{"formula": "Ba3Sr3As4P2", "sg": "P-62m", "xc": "GGA-PBEsol", "lowest optical phonon at the zone centre (negative if imaginary) [cm⁻¹]": 71.33}
{"formula": "Cu3Au-type VPt3", "xc": "LAK", "density of states within about 0.2 eV of the Fermi level [states/eV per atom]": 0.822, "mean Fermi velocity [10⁵ m/s]": 3.145, "spin polarisation near the Fermi level [%]": 43.37, "largest spin moment on one atom [μB]": 1.736, "observed": "VPt3 (phase not stated): ordered moment = 1 μB (for V, 1.7 K, atomically ordered)"}
{"formula": "ScZrO", "sg": "P4/nmm", "xc": "optB86b-vdW", "density of states within about 0.2 eV of the Fermi level [states/eV per atom]": 0.682}
{"formula": "Na2ThAs2", "sg": "P-3m1", "case": "(11-20)-plane biaxial strain: -1.2%", "xc": "HSE", "lowest optical phonon at the zone centre (negative if imaginary) [cm⁻¹]": 101.4}
{"formula": "Ti3Pt3Ge2Sn", "sg": "I-4m2", "xc": "PET-OMAD-S (machine-learned potential)", "shear modulus (Hill average) [GPa]": 59.49, "Young's modulus (Hill average) [GPa]": 157.8, "elastic constant C11 [GPa]": 241.5, "elastic constant C12 [GPa]": 91.56, "elastic constant C13 [GPa]": 122.6, "elastic constant C33 [GPa]": 206.6}
{"formula": "Ca2Mg3Pd2", "sg": "C2/m", "case": "+2% biaxial strain in the (001) plane, other dimensions held", "xc": "r²SCAN", "remark": "without LO-TO splitting", "top optical phonon [cm⁻¹]": 264}
{"formula": "Hf2GaN", "sg": "P63/mmc", "xc": "GGA-PBEsol", "density of states within about 0.2 eV of the Fermi level [states/eV per atom]": 0.296}
{"formula": "BNbO4", "sg": "I-4", "case": "in the unit cell of BVO4", "xc": "vdW-DF3-opt1", "calculated band gap [eV]": 3.97}
{"formula": "NbTi", "sg": "Cmmm", "xc": "r²SCAN+rVV10", "volume [Å³ per atom]": 17.4}
{"formula": "In2Al5As4P3", "sg": "R3m", "case": "(0001)-plane biaxial strain: -1%", "xc": "PET-OMAD-S (machine-learned potential)", "volume [Å³ per atom]": 22.9}
{"formula": "YAgSeS", "sg": "P3m1", "case": "(0001)-plane biaxial strain: -0.5%", "xc": "r²SCAN", "lowest optical phonon at the zone centre (negative if imaginary) [cm⁻¹]": 11.95, "mean electronic relative permittivity": 6.638, "long-wavelength refractive index (mean over directions)": 2.576, "birefringence (extraordinary less ordinary index)": 0.002}
{"formula": "Ru4Al3Sn", "sg": "Pmmm", "case": "in the unit cell of Ru4Al3Ge", "xc": "GGA-PBEsol", "density of states within about 0.2 eV of the Fermi level [states/eV per atom]": 0.681}